Formula, Symmetry, Case, Method, Remark, Result
bare W(110), -, "reaction Hf(NMe2)4 → C8H23HfN4* + H* (by C-H scission; Hf(NMe2)4 = tetrakis(dimethylamido)hafnium) at a full inhibitor layer of methanesulfonic acid (bound by MeSO3H → CH3SO3* + ½ H2; 6.1 per nm²), 1.48 nm² cell, gas at 10 Pa", transition-state theory on rev-vdW-DF2//r2SCAN+rVV10, "not checked against measurements; a product has no bond to the surface, and might desorb; an inhibitor lifts off the surface, over an unknown barrier; an unconfirmed saddle; includes a rearrangement of the surface; the inhibitors move aside, over an unknown barrier; with estimated vibrations", log10 of the back-reaction rate constant in s⁻¹ at 250 °C 3.1
YAG (Y₃Al₅O₁₂), -, "In on the Al site (InAl), site 16a, first coordination shell 6 × O, average site–O distance 1.92 Å", r2SCAN with HSE06 band edges, -, sole stable charge state 0.00 e
"acetic acid adsorbed on aminated monoclinic HfO2(001), with 3.8 bridging NH2 and 3.8 bridging OH per nm²", -, "coverage 0.95 per nm², reacted: split into C2H3O2 (on Hf) and H (on N), 1 O-H bond opened", ωB97M-V//r2SCAN+rVV10, "not checked against measurements; the surface is metastable, as it has a lower form; other products may be lower", "energy of reactive adsorption from the gas phase, negative for exothermic adsorption -1.87 eV"
hydroxylated monoclinic ZrO₂(1̄11) facet bearing 4.5 bridging OH groups per square nanometer, -, "dimethylbis(methylcyclopentadienyl)hafnium adsorbed, 1.33 nm² supercell, gas pressure 10 Pa", transition-state theory on rev-vdW-DF2//r2SCAN+rVV10, not checked against measurements, "log10(equilibrium coverage) of the molecularly adsorbed species at 250 °C, as a fraction of sites and with reactions neglected -6.0"
clean NiAl(110), -, "Ti atom (bonded to 4 F, and to Ni of the surface) of intact adsorbed TiF4, adsorption density 1.08 nm⁻²", RPBE ΔSCF on r2SCAN+rVV10 geometries, "its lab check passed, but had no case like this; its calibration, in a metal, may not carry over; less sure for a transition metal in a compound", Ti 2p3/2 core-level binding energy relative to EF (calibrated against one experimental peak) 455.67 eV
amorphous In-Ga-Zn-O (In:Ga:Zn = 3:1:2), -, "96 O atoms, no defects, quench #1", r2SCAN with semicore states, such values missed their lab check; a learned potential made the glass, average absolute nuclear quadrupole coupling constant C_Q of ¹⁷O across all sites 3.36 MHz; average absolute nuclear quadrupole coupling constant (C_Q) of ¹⁷O for the 38 sites with 3-fold metal coordination 4.79 MHz; average absolute nuclear quadrupole coupling constant (C_Q) of ¹⁷O for the 58 sites with 4-fold metal coordination 2.43 MHz
reaction AlCpI2* → AlI2* + (Cp)* on Al-terminated Al3Ta(110), -, -, harmonic transition-state theory on optB88-vdW//rev-vdW-DF2, the same calculation in rev-vdW-DF2 missed its lab check on barriers, "base-10 logarithm of the forward reaction rate constant in s⁻¹ at 200 °C 8.0; base-10 logarithm of the forward reaction rate constant in s⁻¹ at 300 °C 8.8; base-10 logarithm of the forward reaction rate constant in s⁻¹ at 400 °C 9.4; log10 of the reverse rate constant in s⁻¹ at 300 °C, per site at unit coverages 10.5; base-10 logarithm of the reactive sticking coefficient at 300 °C 0.0"
clean TiN(100) surface after addition of 5.6 O/nm², -, "recoil ejection of O from the surface, T = 0 K, cell area A = 0.71 nm², outward recoil ⊥ surface, outermost O bound to 2 substrate Ti atoms", r²SCAN, -, mean length of its O-Ti bonds to the surface (before the kick) 1.82 Å; initial Bader charge of the O recoil atom -1.09 e; mean Bader charge ⟨q_Ti⟩ of its bonding partners before the recoil 2.03 e
gas-phase dissociative ionization e⁻ + Mo(PhEt)(CO)2 → Mo(CO)2 + PhEt⁺ + 2 e⁻, -, PhEt: ethylbenzene, ωB97M-V//ωB97X-D3(BJ), not checked against measurements; a ground state's spin is unsure, thermochemical threshold Eth(0 K) 11.65 eV
"Mo(110), with half a layer of O in threefold hollows (2×1)", -, "surface Mo atom (bonded to 2 O and 10 Mo, and to F of the adsorbate; 1.1 Å below the adsorbate-free surface's top heavy atom) beside adsorbed atomic F, coverage 0.89 per nm²", r2SCAN+rVV10, -, smallest bonded Mo–O distance 2.04 Å; largest bond length d(Mo–O) 2.06 Å; Mo-Mo bond length (min) 2.67 Å; longest Mo–Mo bond length 3.19 Å; r(Mo_surf–F_ads) 2.29 Å
Si₃H₈* → SiH₃SiHSiH₃* + H* on the Si/Ti-terminated C54-TiSi₂(131) surface (lattice parameters a < b < c), -, -, optB88-vdW//rev-vdW-DF2, the same calculation in rev-vdW-DF2 missed its lab check; it probably has a faster way to split, "energy barrier for the surface reaction from the adsorbed initial state 0.11 eV; apparent activation barrier, referenced to the gas-phase reactant -1.78 eV"
bare Cu2O(111), -, "ordered monolayer of the carboxylic acid C5H10O2 (R-COOH → RCOO* + H*, R = butyl, H* on a surface anion), 3.23 molecules per nm², 1 per cell", BEEF-vdW on rev-vdW-DF2 geometries, this kind of calculation missed its lab check; such changes were mostly too negative; a non-stoichiometric surface may be more stable; includes a rearrangement of the surface, coating-induced vacuum level shift without band bending -0.64 eV
Cl on S's site beside a vacancy of S across the layer in free-standing monolayer 2H-MoS2, -, -, rev-vdW-DF2, such values missed their lab check, transition level ε(0/+) measured from the VBM 0.63 eV; donor ionization energy (0/+) 1.09 eV; ε(+1/0) − E_vac -5.53 eV; acceptor ionization energy (-/0) 1.67 eV; transition level ε(-/0) measured down from the CBM 0.06 eV; ε(0/-1) − E_vac -4.49 eV
cubic CaF₂, -, C at an interstitial site (Cᵢ), r2SCAN with HSE06 band edges, a lower state may be missing, lowest stable defect charge state -3 e
Sn substituting for Zn near the a-Al₂O₃/a-InGaZn₄O₇ interface, -, "depth in a-InGaZn₄O₇ = 0.3 Å, relative to interface 1", HISS, one site in one model; the glass itself may hold the carrier; the same calculation in HSE06 missed its lab check, Fermi level above the amorphous InGaZn₄O₇ VBM at which charge states +2 and 0 have equal formation energy 3.16 eV
polar o-ZrO₂ co-doped on the cation sublattice with Y (12.5%) and Mo (6.25%), -, "fully relaxed, one Zr₂₆Y₄Mo₂O₆₄ SQS, uniform switching through the tetragonal P4_2/nmc structure", LDA, not checked against measurements, "energy of the switched state relative to the initial state, with the dopant sites unchanged 0.6 meV per formula unit; spontaneous polarisation along c, taken as half the switched charge 51.8 μC/cm2"
two-atom system of uncharged Li and Zr in free space, -, lowest unrestricted SCF solution located, scalar-relativistic PBE0, unlike r2SCAN's, excess of α over β electrons at an interatomic distance of 0.35 Å 1; excess of α over β electrons at an interatomic distance of 1.6 Å 1; excess of α over β electrons at an interatomic distance of 1.8 Å 3; excess of α over β electrons at an interatomic distance of 2 Å 3
amorphous Si₃N₄ surface with 4.3 NH₂ nm⁻² and 4.3 NH nm⁻², -, "reaction C2H3O2* + H* → AcOH at a full inhibitor layer of acetic acid (bound by AcOH + NH2* → C2H3O2* + NH3; 4.3 per nm²), in-plane cell area 1.16 nm²", rev-vdW-DF2//r2SCAN+rVV10, r2SCAN+rVV10 missed its lab check on layers' densities and losses; its edge-sharing tetrahedra may be unusually reactive; one patch of a glass that a learned potential made; the slab has a lower form, ΔEr (products adsorbed on the surface) 1.85 eV; energy of reaction to the separated products 3.84 eV; desorption energy E_des of the gas-phase product 1.99 eV
[VOF₃(H₂O)]- in aqueous media, -, "distorted trigonal bipyramidal, doublet", ωB97M-V/SMD//B3LYP-D4 with no outer waters, -, energy of the highest occupied molecular orbital -9.103 eV; ε_LUMO (orbital may be diffuse) 0.794 eV; ΔG_solv (implicit solvent) -308.6 kJ/mol; dipole moment in the center-of-mass frame 9.08 D
the gas-phase reaction Ir(EtCp)(CO)2 → Ir(CO)2 + EtCp, -, -, rev-vdW-DF2//PBE0-D3(BJ), not checked against measurements; spin-orbit coupling is treated only roughly, ΔH_298K of reaction 383.0 kJ/mol
reaction of PO(OH)₂-OSi(OH)₃ (phosphosilicate glass model cluster) with HF in water to break the P–O bond, -, "3 extra explicit H2O, [etchant] = 1 M, associative alternative to the lowest pathway found", LC-ωPBE-D3(BJ)/SMD//B3LYP-D4, this method missed its lab check, Gibbs energy of activation at 25 °C taken as the largest increase from the reactants or any preceding minimum 118.2 kJ/mol
Ru(tmm)(CO)3 adsorbed on Ru(0001) precovered with 1.9 tmm per nm², -, "1.59 nm² cell, tmm: trimethylenemethane", r2SCAN+rVV10//rev-vdW-DF2, the same calculation in rev-vdW-DF2 missed its lab check on clean surfaces, binding energy to the surface (negative if bound) -3.79 eV
amorphous In-Ga-Zn-O (In:Ga:Zn = 2:1:2), -, "O atom (bonded to 1 In, 1 Ga and 2 Zn; 2.48 Å from the defect) at an O vacancy holding one H (charge +1; as H on metal; the missing O was bonded to 2 In and 2 Zn; nearest metals Zn at 1.8 Å, Zn at 1.9 Å, In at 2.2 Å, In at 2.6 Å and Ga at 3.4 Å)", LAK on r2SCAN geometries, "such values missed their lab check; a learned potential made the glass; the sign means little, as η is near 1", ¹⁷O quadrupole coupling constant (C_Q) -1.94 MHz
gas-phase dissociative ionization e⁻ + tmeda → (CH3)2NCH2CH2⁺ (rearranged) + NMe2 + 2 e⁻, -, parent molecule: tetramethylethylenediamine, r2SCAN-D4//ωB97X-D3(BJ), -, thermochemical threshold Eth(0 K) 7.67 eV
fluorosilicate glass (SiOF) with 7% F (modelled as Si36F8O68), -, "one NO molecule, at one cell's bottleneck, in a ring of 9 Si and 9 O atoms, centred 1.58 Å from the nearest atom of the undisturbed glass, closest contact N to F 2.38 Å", transition-state theory on r2SCAN+rVV10, not checked against measurements; the glass is a bond-switching model; the search can miss sites where the gas takes an electron or reacts; a lower path may be missing; uncertain by an order of magnitude or more; a real film may be far more permeable, "log₁₀[P/(mol m⁻¹ s⁻¹ Pa⁻¹)] (that cell, dilute gas, 25 °C) -26.4; log₁₀[P/(mol m⁻¹ s⁻¹ Pa⁻¹)] (that cell, dilute gas, 200 °C) -22.4; log₁₀[P/(mol m⁻¹ s⁻¹ Pa⁻¹)] (that cell, dilute gas, 400 °C) -20.3; log₁₀[P/(mol m⁻¹ s⁻¹ Pa⁻¹)] (that cell, dilute gas, 900 °C) -18.0"
low-density amorphous structure of InGaZnO₄ at 5.53 grams per cubic centimetre, -, "O atom (bonded to 1 In and 2 Zn; 3.07 Å from the defect) at interstitial H (charge -1; as H on metal; nearest metals Zn at 1.6 Å, Zn at 2.0 Å, Zn at 2.6 Å, Ga at 3.1 Å and Ga at 3.2 Å)", LAK on r2SCAN geometries, such values missed their lab check; a learned potential made the glass; usually not the lowest form at this charge, ¹⁷O quadrupole coupling constant (C_Q) 4.55 MHz
amorphous Al₂O₃ with 7.2 OH/nm², -, "reaction Zr(NMe2)4 → Zr(NMe2)3* + NMe2* (Zr(NMe2)4 = tetrakis(dimethylamido)zirconium), 1.11 nm² supercell, gas pressure 10 Pa", transition-state theory on rev-vdW-DF2//r2SCAN+rVV10, "this method missed its lab check on sticking probabilities; crowded by its periodic images; includes a surface proton's move; one patch of a glass that a learned potential made; other bonds change too; the product can fall back, so it assumes a further step that takes 1 s; the saddle may be that of another motion; the slab has a lower form; with estimated vibrations", "log10 of the net rate per site in s⁻¹ at 150 °C, for this reaction in the absence of competing ones -9.1; log10 of the net rate per site in s⁻¹ at 250 °C, for this reaction in the absence of competing ones -11.2; log10 of the net rate per site in s⁻¹ at 350 °C, for this reaction in the absence of competing ones -12.8; log10 of the net rate per site in s⁻¹ at 450 °C, for this reaction in the absence of competing ones -13.9"
amorphous InZnO_x (In/Zn = 1/1), -, "O atom (bonded to 4 Zn; 2.34 Å from the defect) at interstitial H (charge +1; as a hydroxyl; nearest metals Zn at 2.5 Å, Zn at 2.6 Å, Zn at 2.6 Å, Zn at 2.7 Å and Zn at 2.7 Å)", HSE06 on r2SCAN geometries, such values missed their lab check; a learned potential made the glass; the structure isn't a minimum in HSE06; includes a lasting rearrangement of the glass, ¹⁷O quadrupole coupling constant (C_Q) 2.00 MHz
interstitial N in a stack of orthorhombic Hf0.5Zr0.5O2 between TiN(111) electrodes with 5.6 more O per nm², -, "1.5 Å from the electrode's outer plane at interface 1, 6.3×10¹³ per cm²", LAK, one site in one model; the defect moves or rebonds away from this site; the oxide holds a little charge at the Fermi level; only its sign was checked against measurements, "change in electron barrier height, ΔΦB,n (positive = higher EWF) 0.09 eV"
Zr₂Si (zirconium silicide), I4/mcm, off-center substitutional N at the Si site, RPBE + defect scattering theory, not checked against measurements, isotropic average of the dilute-limit defect resistivity per at.% 12.3 μΩ cm per at.%
two-atom system of uncharged Cu and Sn in free space, -, "lowest electronic state found, relative to the separated-atom limit", scalar-relativistic MP2, not checked against measurements, interaction potential at an internuclear distance of 1.4 Å 23.69 eV; interaction potential at an internuclear distance of 1.5 Å 14.45 eV; interaction potential at an internuclear distance of 1.6 Å 8.537 eV; interaction potential at an internuclear distance of 1.8 Å 1.943 eV; interaction potential at an internuclear distance of 2 Å -0.762 eV; interaction potential at an internuclear distance of 2.2 Å -1.730 eV
"thermal ALD of iridium from (ethylcyclopentadienyl)(1,5-cyclooctadiene)iridium and H₂O₂ on Ir(111)", -, "doses: 10 Pa for 2 s then 100 Pa for 10 s, with 5 s purges, cod: 1,5-cyclooctadiene", a mean-field microkinetic model on r2SCAN+rVV10//rev-vdW-DF2 (worse than guessing on published processes), "this model missed its lab check; the model has no sink for the precursor's carbon, so any that stays limits growth; no sign that the precursor is stable", ALD window upper limit (scan range 50–400 °C) 400 °C